[the RPA on formation and cohesion (on r²SCAN's orbitals)] Mg3TeO6 (space group R-3): random-phase-approximation (RPA) formation energy = -2.42 eV per atom, RPA cohesive energy = 4.52 eV per atom